Crystal; System; Theory; Remark; Density of atomic contacts across the interface between film-side N and electrode-side Al [per nm²]; min. contact length (film N to electrode Al) [Å]; Average contact length d_avg from nitrogen in the film to aluminum in the electrode [Å]; Density of atomic contacts across the interface between film-side Sc and electrode-side Al [per nm²]; min. contact length (film Sc to electrode Al) [Å]; Average contact length d_avg from scandium in the film to aluminum in the electrode [Å]
a shorted capacitor of wurtzite Al0.67Sc0.33N (0001) between Al(111) electrodes; 8 cation planes thick, ordered alloy with zigzag chains of the rarer cation, fcc Al strained to fit the film, abrupt single-domain model, with 1 N removed and 1 O added for each outermost cation at its top interface, polarized toward the top interface, at the interface that the polarization points away from; r2SCAN+rVV10; "not checked against measurements; an electrode reconstructed"; 10.9; 1.94; 1.97; 14.5; 2.92; 3.21